Simulation summary

Si(100)-p(2×2) (clean, buckled dimers), C atom (in C2H6N; bonded to 3 H and N; one of 2 alike) of reacted SiH3(NMe2) (split into SiH3 (on Si) and C2H6N (on Si)), adsorbed at an areal density of 0.85/nm²; r2SCAN ΔSCF on r2SCAN+rVV10 geometries (remark: not checked against measurements; other products may be lower); core-level C 1s binding-energy shift (relative to C bonded to 3 H and N in gaseous SiH3(NMe2)): -0.98 eV; initial-state part of the C 1s shift (relative to C bonded to 3 H and N in gaseous SiH3(NMe2)): 0.77 eV; final-state (screening) part of the C 1s shift (relative to C bonded to 3 H and N in gaseous SiH3(NMe2)): -1.75 eV
5-layer stack of WSe2 in AbA BcB CbC BcB AbA stacking, stacking listed bottom to top, anions in uppercase; rev-vdW-DF2 with spin-orbit coupling (remark: not checked against measurements); mean electrostatic potential at layer 2's atoms minus layer 1's (from the bottom): -41.7 mV; mean electrostatic potential at layer 3's atoms minus layer 2's (from the bottom): -1.3 mV; mean electrostatic potential at layer 4's atoms minus layer 3's (from the bottom): 1.3 mV; mean electrostatic potential at layer 5's atoms minus layer 4's (from the bottom): 41.7 mV
sodium zinc antimonide in P4/nmm, relaxed using the r2SCAN functional; r2SCAN+SOC + Boltzmann transport with a constant mean free path (remark: the same calculation in r2SCAN missed its lab check; its Fermi surface is small, so slight doping could change this greatly; it has a gap, or nearly one, in some functional, so may be no metal; so anisotropic that a polycrystal's value can lie far from the mean); ordinary weak-field Hall coefficient at 295 K (negative if electron-like) (field along a): 193 ×10⁻¹⁰ m³/C; ordinary weak-field Hall coefficient at 295 K (negative if electron-like) (field along c): -47.7 ×10⁻¹⁰ m³/C; ordinary weak-field Hall coefficient at 295 K (negative if electron-like) (averaged over directions): 113 ×10⁻¹⁰ m³/C
a-TiO₂ with an OH site density of 4.1 sites/nm², reaction O-H* + Hf(NMe2)4 → O-Hf(NMe2)3* + HNMe2 (Hf(NMe2)4 = tetrakis(dimethylamido)hafnium) at a full inhibitor layer of ethanol (bound by EtOH + OH* → C2H5O* + H2O; 4.1 per nm²), less one molecule per cell,, lateral cell area: 1.46 nm²; r2SCAN+rVV10 (remark: one patch of a glass that a learned potential made); reacting H-N distance at the transition state: 2.28 Å; reacting Hf-O distance at the transition state: 2.39 Å; reacting O-H distance at the transition state: 0.98 Å; reacting Hf-N distance at the transition state: 2.19 Å
low-density amorphous InGaZnO₄ (5.24 g/cm³), O atom (bonded to 1 In, 1 Ga and 1 Zn; 3.97 Å from the defect) at interstitial H (charge -1; as a hydroxyl; nearest metals Ga at 2.3 Å, Zn at 2.6 Å, Ga at 2.7 Å, Ga at 3.0 Å and In at 3.6 Å); DFT-r2SCAN (remark: such values missed their lab check; a learned potential made the glass; metals trap two of the electrons, and in HSE06 such forms are almost never as stable as charge +1); quadrupole coupling C_Q of ¹⁷O: 5.21 MHz; field-gradient asymmetry η: 0.38
Nb at the Σ13 (510)[001] symmetric tilt grain boundary in bcc Mo, most stable site, one solute atom per 0.76 nm²; DFT-r2SCAN; shortest Nb-Mo distance from the solute: 2.93 Å; Bader charge of the Nb solute: 0.78 e; Voronoi volume of the Nb solute: 19.4 Å³
Pt(111)/w-ZnO(0001)/Pt(111) capacitor in short circuit, 8 cation planes thick, fcc Pt strained to fit the film, abrupt single-domain model, at the interface that the polarization points toward; r2SCAN+rVV10 (remark: not checked against measurements); distance from the film's outermost cations to the electrode's first plane: 2.33 Å; buckling of the electrode's first plane: 0.08 Å; Bader charge of the nearer half of the electrode: -2.49 e/nm²; mean Bader charge of the film's outermost O: -1.23 e; greatest height of the film's O beyond its outermost cations: -0.71 Å
WCl₃ + Br⁺ + 2e⁻ channel in the electron ionization of gas-phase WCl₃Br; ωB97M-V//ωB97X-D3(BJ) (remark: not checked against measurements); thermochemical threshold energy at 0 K: 14.81 eV
gas-phase reaction e + RuH₂Cl₂ → RuH₂Cl⁺ + Cl + 2e with rearrangement of the fragment ion; B2GP-PLYP-D3(BJ)//ωB97X-D3(BJ) (remark: not checked against measurements; a ground state's spin is unsure); thermochemical threshold energy at 0 K: 11.94 eV
Cd in hcp Ti at the symmetric tilt grain boundary with boundary plane (101̄2) and rotation axis [12̄10], on a Ti site at a distance of 1.4 Å from the grain boundary plane, 1 solute atom per 0.81 nm² of boundary; DFT-r2SCAN (remark: this method missed its lab check; the host has moments that may be an artifact); segregation energy from a substitutional site in bulk Ti (negative if bound): -0.14 eV
a-SiO₂ with an OH site density of 4.1 sites/nm², reaction O-H* + RuO4 → O-RuO3(OH)* at a full inhibitor layer of butylphosphonic acid (bound by BuPO3H2 + OH* → PC4H10O3* + H2O; 3.4 per nm²), less one molecule per cell,, 1.45 nm² supercell, gas pressure 10 Pa; transition-state theory on rev-vdW-DF2//r2SCAN+rVV10 (remark: not checked against measurements; an unconfirmed saddle; one patch of a glass that a learned potential made; the slab has a lower form; with estimated vibrations); log10 of the rate constant of the reaction from the adsorbed state in s⁻¹ (250 °C): -0.8
rearranged form of bare β-Ga2O3(010), lateral cell area of 1.37 nm²; r2SCAN+rVV10; highest occupied level of the slab's upper half (relative to vacuum): -7.34 eV; lowest unoccupied level of the slab's upper half (relative to vacuum): -4.66 eV
reaction Al(iPr-amd)I* → Al(iPr-amd)* + I* on Al-terminated θ-CuAl2(001), iPr-amd: N,N'-diisopropylacetamidinate; optB88-vdW//rev-vdW-DF2 (remark: this method puts whole depositions too far uphill); reaction energy (each species adsorbed separately): 0.37 eV
tetragonal P42/nmc HfO₂ with Be substituting 6.25% of the cation sites and charge-compensating vacancies on 3.12% of the O sites, fully relaxed Hf₃₀Be₂O₆₂ supercell, one special quasi-random structure; DFT (LDA) (remark: the same calculation in r2SCAN+rVV10 missed its lab check; the tetragonal cell is distorted, and is tetragonal only on average); energy relative to the polar Pca21 phase: -24.8 meV per formula unit
Si₀.₅Ge₀.₅(100)(2×1) with one H per dimer atom, after H-to-Br exchange of 4.9 H/nm², removal of one surface atom as GeBr4(g), lateral cell area of 1.23 nm²; r2SCAN+rVV10 (remark: not checked against measurements; an upper bound; one random arrangement of the alloy); removal energy (at the easiest site found, with any ligands taken from the surface): 7.09 eV
clean W(110) surface, reaction Ta(NtBu)(NMe2)3 → Ta(NtBu)(NMe2)2* + NMe2* (Ta(NtBu)(NMe2)3 = (tert-butylimido)tris(dimethylamido)tantalum) at a full inhibitor layer of (dimethylamino)trimethylsilane (bound by SiMe3(NMe2) → SiC5H14N* + ½ H2; 2.0 per nm²), 1.48 nm² supercell, gas pressure 10 Pa; transition-state theory on rev-vdW-DF2//r2SCAN+rVV10 (remark: not checked against measurements; the inhibitors move aside, over an unknown barrier; with estimated vibrations); log10 of the rate constant of the reaction from the adsorbed state in s⁻¹ (250 °C): -16.3
solid Hf(C11H19O4)2(OtBu)2 (C11H19O4 has SMILES CC(C)(C)OC(=O)C=C([O-])OC(C)(C)C), molecular crystal, space group P-1, 4 formula units per primitive cell, hypothetical packing copied from the Zr analogue, an ordered model of a disordered crystal; rev-vdW-DF2; density: 1.377 g/cm³
Ce-substituted SnO₂ (P42/mnm, Sn-site dopant fraction x = 4.17%, N_Ce = 1.1×10²¹ cm⁻³), periodic neutral impurities, r2SCAN lattice of the undoped host, spin-orbit coupling neglected; TASK on r2SCAN geometries (remark: not checked against measurements; other states lie between the host-like edges); calculated gap between the doped cell's filled and empty bands (at the sampled k-points): 2.675 eV
4H-SiC in P63mc, Mg on C's site, 4H polytype, quasi-cubic (k) C site, charge +4, Mg relaxed off the site, like an interstitial beside a vacancy; DFT-HSE06 (remark: from a small supercell, whose images affect the defect strongly; rough, as an atom is too loosely held to be harmonic); on-site force constant of Mg (softest direction): 2.4 eV/Å²; on-site force constant of Mg (intermediate direction): 7.0 eV/Å²; on-site force constant of Mg (stiffest direction): 17.8 eV/Å²
isolated neutral Rh–Lu diatomic system, lowest-energy state found, with respect to the isolated atoms; scalar-relativistic ωB97M-V (remark: not checked against measurements); interaction energy (1.4 Å apart): 24.99 eV; interaction energy (1.5 Å apart): 13.04 eV; interaction energy (1.6 Å apart): 5.652 eV; interaction energy (1.8 Å apart): -1.525 eV; interaction energy (2 Å apart): -3.838 eV
wurtzite AlN in P63mc, Ru on Al's site, charge +1, no free-carrier scattering, 1e20 defects/cm³; r2SCAN + T-matrix and Boltzmann transport (remark: this method missed its lab check on dopants that give free carriers; the defect's scattering is probably a little low); lattice thermal conductivity at 300 K (perpendicular to c): 131 W/(m K); lattice thermal conductivity at 300 K (along c): 129 W/(m K)
monoclinic HfO2 in P21/c, Ir on Hf's site, net spin 0 μB at charge -1 and 1 μB at charge -2; DFT-HSE06 (remark: a lower electronic state was found; one charge is never the lowest (negative U); one vibration describes it poorly; such values missed their lab check); Huang Rhys factor (charge -1, from the geometry of charge -2): 120; effective phonon energy (charge -1, along the -1/-2 configuration coordinate): 26 meV; effective phonon energy (charge -2, along the -1/-2 configuration coordinate): 16 meV
β-Si₃N₄(0001) (6.0 NH₂/nm², 6.0 NH/nm²), Cl atom (in ClH4HfN2; bonded to Hf; accepting an H bond from N) of the adsorbed product of the step N-HfCl2(NH2)* + NH3 → N-HfCl(NH2)2* + HCl (earlier: HfCl4 binds at N-H and loses Cl as HCl, then NH3 replaces the grafted group's Cl with NH2, releasing HCl), adsorbed at an areal density of 0.67/nm²; PBEsol ΔSCF on r2SCAN+rVV10 geometries (remark: not checked against measurements; the product may have lower forms); core-level Cl 2p3/2 binding-energy shift (relative to Cl bonded to Hf in gaseous HfCl4): -4.39 eV
HfCl4 adsorbed on bare zinc-blende ZnS(110), molecular adsorption, coverage 0.82 nm⁻²; r2SCAN+rVV10 (remark: this method missed its lab check); adsorption energy (negative if bound): -1.32 eV
gaseous MoBr(CO)2, name: bromodicarbonylmolybdenum; binary-encounter-Bethe (BEB) theory on Hartree-Fock orbitals with an ωB97M-V threshold (remark: not checked against measurements; Hartree-Fock's electronic state may differ from DFT's; a ground state's spin is unsure); electron-impact ionization rate coefficient (Maxwellian electrons, kT = 2 eV): 4.6e-16 m³/s; electron-impact ionization rate coefficient (Maxwellian electrons, kT = 3 eV): 3.4e-15 m³/s; electron-impact ionization rate coefficient (Maxwellian electrons, kT = 5 eV): 2e-14 m³/s; electron-impact ionization rate coefficient (Maxwellian electrons, kT = 10 eV): 9.7e-14 m³/s
In- and Nb-codoped o-HfO₂ (Pca2₁), In at 3.12% and Nb at 3.12% of the cation sublattice, fully relaxed Hf₃₀InNbO₆₄ supercell, one special quasi-random structure; DFT-PBEsol (remark: not checked against measurements); Hill bulk modulus: 216 GPa; Hill shear modulus: 111 GPa
perovskite CaTiO₃ with 1 Sc_Ti and 1 Nb_Ti substitutions in 8 formula units, minimum-energy configuration among those sampled, fully optimized, P1 symmetry, a ≤ b ≤ c in pseudocubic notation, monodomain, clamped-cell response at 0 K; r2SCAN+rVV10 with PBEsol's Born charges and ε∞ (remark: this method missed its lab check; the cell is polar, so this may be a frozen ferroelectric's response; r2SCAN+rVV10 overestimates undoped CaTiO3's permittivity); permittivity between fields of ±1 MV/cm (along a): 149; polarization induced by 1 MV/cm (along a, in the stiffer sense): 11.83 μC/cm²; energy density stored at 1 MV/cm (along a, in the stiffer sense): 3.52 J/cm³; polarization induced by 1 MV/cm (along a, in the softer sense): 14.43 μC/cm²; energy density stored at 1 MV/cm (along a, in the softer sense): 4.95 J/cm³
Hf₀.₅Zr₀.₅O₂ (polar orthorhombic Pca2₁) doped with Co on 3.12% of the cation sublattice and charge-balanced by vacancies on 1.56% of O sites, fully relaxed Zr₁₆Hf₁₅CoO₆₃ supercell, one special quasi-random structure; DFT-r2SCAN (remark: not checked against measurements); Hill bulk modulus: 205 GPa; Hill shear modulus: 104 GPa
an adlayer of SiH on Si-terminated IrSi(011) (axes b < a < c), 1.57 nm² cell; rev-vdW-DF2 (remark: at best metastable in rev-vdW-DF2); work function (5.1 per nm²): 4.28 eV; mean Bader charge per adsorbate (5.1 per nm²): 0.55 e; work function (10.2 per nm²): 4.55 eV; mean Bader charge per adsorbate (10.2 per nm²): 0.30 e
tetragonal P42/nmc ZrO₂ with Sc substituting 6.25% of the cation sites and charge-compensating vacancies on 1.56% of the O sites, εxx = εyy = +1% referred to the polar phase's (001) plane, this phase's own lowest-energy orientation, one SQS realization, Zr₃₀Sc₂O₆₃; r2SCAN+rVV10 (remark: not checked against measurements); mean optical permittivity: 5.01
NH₂ on O-precovered Ru(0001) (quarter monolayer, hcp hollows, 2×2 periodicity), molecular adsorption, coverage 0.99 nm⁻²; RPBE (remark: not checked against measurements); adsorption energy (negative if bound): -2.41 eV
elemental lithium in Fm3̄m, (001)-oriented single crystal, current in the (001) plane at 90° to [110], completely diffuse boundary scattering at the surfaces; r2SCAN + a Boltzmann size-effect model (remark: not checked against measurements); square-wire resistivity at 295 K (5 nm wide): 26.5 μΩ cm; square-wire resistivity at 295 K (10 nm wide): 17.8 μΩ cm; square-wire resistivity at 295 K (20 nm wide): 13.3 μΩ cm